According to r2SCAN-D4//ωB97X-D3(BJ), the removal of OH from gaseous SO(OH) to leave SO (remark: not checked against measurements) has a BDE at 0 K of 2.81 eV.

According to RPBE//r2SCAN+rVV10, the reaction Al* + 3 F* + 3 Hacac(g) → Al(acac)3(g) + 3 HF(g) at the added Al atom (originally bonded to 5 F) on α-AlF3 (01-12) surface with one additional AlF3 unit on it (lateral cell area of 1.92 nm²) (remark: r2SCAN+rVV10 missed its lab check on which materials etch) has an overall reaction energy per removed atom of 1.61 eV.

At the HSE06 (relaxed in HSE06) level, an O vacancy in amorphous InGaZnO4 (cooled at 270 K/ps) (mean over samples) (remark: a learned potential made the glass; not checked against measurements) shows a percolation barrier for migration, referenced to the deepest site, charge +2 of 1.46 eV.

At the r2SCAN+rVV10 level, a full inhibitor layer of methoxytrimethylsilane (bound by SiMe3(OMe) + H* → SiC3H9* + CH4O) on OH-terminated amorphous Al2O3 (7.2 OH nm⁻²) (grafting density 2.7 molecules/nm², 1.11 nm² simulation cell) (remark: one patch of a glass that a learned potential made; sensitive to the site; the slab has a lower form; this layer may not form) shows a mean surface-adsorbate Si-O bond length of 1.63 Å, an average total Bader charge of the largest chemisorbed fragment of a molecule of 0.83 e and a change in surface dipole moment per simulation cell from the uninhibited surface (positive when its positive end faces outward) of -0.16 e Å.

According to rev-vdW-DF2 on r2SCAN+rVV10 geometries, one Pt atom on free-standing single-layer 1H-MoS2 with a lone substitutional Nb on one Mo position (remark: the same calculation in r2SCAN+rVV10 missed its lab check) has a binding energy at the most stable site, relative to the free atom (positive = bound) of 3.49 eV, a transition-state energy for penetration relative to the free atom of 0.47 eV, a relative energy of the deepest site (zero: adatom on pristine sheet) of -0.41 eV and an energy at the top of the pass-through path measured from the adatom state on the pristine monolayer of 3.56 eV.

According to optB88-vdW//rev-vdW-DF2, the reaction H2* → 2 H* on Ru(0001) precovered with 5.9 C2H5 per nm² (1.02 nm² cell) (remark: not checked against measurements; a stray imaginary mode, so a lower structure may lie near; an adsorbed state may be short-lived) has a surface reaction energy ΔE, each adsorbate in its own cell of -0.88 eV.

According to r2SCAN on HSE06 geometries, a vacancy on the Sn sublattice paired with a vacancy on the O sublattice in rutile O2Sn (No. 136) (charge -1, spin 1/2, about C1 symmetry, nucleus: Sn with 6 O at 2.02 to 2.08 Å, 2.07 Å from the atom with the most spin) has a N↑ − N↓ in the atom's Voronoi cell of -0.007 electrons.

According to r2SCAN+rVV10, a w-AlN(0001) capacitor (W(110) electrodes, shorted, V = 0) (8 cation planes thick, bcc W strained to fit the film, abrupt single-domain model, polarized from bottom to top, with one N moved from the film's outermost layer into the electrode at the top interface, one per 42 Å², neutral cell, planes counted from the interface that the polarization points away from) (remark: not checked against measurements) has an out-of-plane polar cation–anion displacement in cation layer 1 of 0.58 Å, an out-of-plane polar cation–anion displacement in cation layer 2 of 0.58 Å, an out-of-plane polar cation–anion displacement in cation layer 3 of 0.58 Å, an out-of-plane polar cation–anion displacement in cation layer 4 of 0.58 Å, an out-of-plane polar cation–anion displacement in cation layer 5 of 0.59 Å and an out-of-plane polar cation–anion displacement in cation layer 6 of 0.59 Å.

According to BEEF-vdW on rescaled rev-vdW-DF2 geometries, Cl_Mo defect 1.2 Å beneath the Si-terminated hexagonal MoSi2(10-11) surface (Cl shifts off the site during geometry optimization) (remark: the same calculation in rev-vdW-DF2 missed its lab check on pure metals; metastable, as the impurity lies lower away from the site) has a substitution energy of Cl for Mo (Cl referenced to gas-phase HCl minus ½ H2, Mo to solid Mo) of 1.54 eV.

At the HSE06 on r2SCAN geometries level, an O atom (bonded to 2 Ga and 1 Zn; 3.12 Å from the defect) at an O vacancy (charge 0; the missing O was bonded to 1 In, 1 Ga and 1 Zn; nearest metals Ga at 1.4 Å, In at 1.8 Å, Zn at 2.4 Å, Zn at 3.2 Å and Zn at 3.3 Å) in amorphous In-Ga-Zn oxide (In:Ga:Zn = 1:1:2) (remark: such values missed their lab check; a learned potential made the glass) shows a ¹⁷O quadrupolar coupling constant C_Q of 4.76 MHz.

At the PBEsol on HSE06 geometries level, La incorporated on the Zr sublattice in monoclinic O2Zr (No. 14) (charge +2, spin 3/2, about C1 symmetry, nucleus: La with 7 O at 2.35 to 2.42 Å, part of the defect, 4.33 Å from the atom with the most spin) (remark: a lower, rearranged state exists) shows a N↑ − N↓ in the atom's Voronoi cell of 0.047 electrons.

According to ωB97X-D3(BJ), gaseous Ta(NtBu)(NEt2)⁺ (doublet, rearranged, cation of: (tert-butylimido)(diethylamido)tantalum) has an E_ZPE of 7.296 eV.

At the one-shot HSE06 on r2SCAN+rVV10 orbitals and geometries level, a free-standing (100) film of 8 cation layers cut from tetragonal (P42/nmc) HfO2 (indexed on a 3.6 × 3.6 × 5.2 Å cell, at -3% biaxial strain, bare) (remark: not checked against measurements; the film left that phase as it relaxed, and what it became depends on the search; the k-mesh can miss a band edge) shows an average ionization potential of the two surfaces of 6.84 eV, an electron affinity E_vac − E_C (avg. of both sides) of 1.89 eV and a computed bandgap (counting any surface states) of 5.0 eV.

At the r²SCAN level, an O atom (bonded to 1 Ga and 3 Zn; 2.97 Å from the defect) at an O vacancy (charge 0; the missing O was bonded to 1 In, 1 Ga and 2 Zn; nearest metals In at 1.4 Å, Zn at 1.8 Å, Zn at 2.6 Å, Ga at 3.0 Å and Ga at 3.6 Å) in amorphous phase of In-Ga-Zn-O with 3:1:2 cation stoichiometry (remark: such values missed their lab check; a learned potential made the glass) shows a ¹⁷O quadrupolar coupling constant C_Q of -4.31 MHz and an asymmetry parameter of the nuclear quadrupole interaction of 0.67.

At the PBE0-D3(BJ) level, gaseous NiI (remark: spin-orbit coupling is treated only roughly) shows a dipole moment of 4.32 D, a HOMO energy level of -6.65 eV, a computed H-L gap of 3.74 eV, an E_ZPE of 1.6 kJ/mol, an absolute entropy at 298 K (standard state) of 261 J/(mol K) and a calculated harmonic wavenumber of the strongest IR absorption band of 274 cm-1.

According to harmonic transition-state theory on r2SCAN+rVV10//rev-vdW-DF2, the surface reaction Ta(NH2)I4(a) → Ta(NH)I4(a) + H(a) on the N termination of ε-TaN(10-11) (remark: the same calculation in rev-vdW-DF2 missed its lab check on barriers; the barrier may be far too high, as the path may not begin at the reactant's lowest pose) has a log₁₀ of the forward rate constant k_f (s⁻¹) at 200 °C of 2.2, a log₁₀ of the forward rate constant k_f (s⁻¹) at 300 °C of 4.0, a log₁₀ of the forward rate constant k_f (s⁻¹) at 400 °C of 5.3 and a log10 k_b (s⁻¹ per site, unit coverages) at 300 °C of -6.0.